Computed values

1. HfO2 [Pca21], vacancy of Hf next to a vacancy of O, in its lowest form at each charge: DFT-r2SCAN (remark: the supercell may bias an open shell's anisotropy; not checked against measurements) lowest principal value of the defect elastic dipole, q = -3, Fermi energy at the valence-band maximum (expansion positive) 2.3 eV, middle eigenvalue of the elastic dipole tensor, charge state -3, E$_{F}$ at the valence band maximum (positive for lattice expansion) 12.4 eV, maximum principal elastic dipole, charge -3, E$_{F}$ − E$_{VBM}$ = 0 (positive for expansion) 14.5 eV